otherwise clean Si0.5Ge0.5(001)-2×1, strained to the lattice of Si (−2.0%), reaction BCl* → B* + Cl* (decomposition of an adsorbed fragment; the group's Cl moves to a surface Si atom that is two bonds from its site) bridging the two atoms of one dimer (Si and Si), 2.36 nm² cell | RPBE//r2SCAN+rVV10 (remark: r2SCAN+rVV10 missed its lab check on barriers; may be too high, as neighbouring dimers tilt alike at a saddle; one random arrangement of the alloy) | forward activation energy: 1.09 eV | reverse activation energy: 0.61 eV
Ge(001)-(2×1) with all other surface sites capped by H, reaction SnCl3* + H* → SnCl2* + HCl(g) (elimination from an adsorbed fragment; the group's Cl leaves with the other site's H) at the two atoms of one dimer (Ge-SnCl3 and Ge-H), 2.56 nm² slab cell | HSE06-D3(BJ)//r2SCAN+rVV10 with a ωB97M-V cluster correction (remark: not checked against measurements; no saddle was found; the path's product lies well above the lowest; the surface rearranged as it relaxed) | forward activation energy: 2.25 eV